1. (0 0 1) Co₂Cr surface (space group Cmcm), 5.9 Å slab: DFT (r2SCAN) (remark: doubtful) E_vac − E_F 5.01 eV
2. (10-10) TaBaSe₃ surface (space group P6₃/mmc), 18.4 Å slab: DFT (r2SCAN) E_vac − E_F 3.16 eV